GGA-PBEsol gives Na at the Sr position in Sr3Al3Ge2SbO14 (No. 150) (1/6 substitution) a substitution energy of 5.4 eV.
PBEsol+DMFT predicts that Li substituting for Co in MnCo2Sn (Fm-3m) (25% Li) has a long-time d-shell moment in the paramagnet (maximum over sites) of 3.444 μ_B and a maximum short-time (τ = 0) d-shell moment of 3.608 μ_B.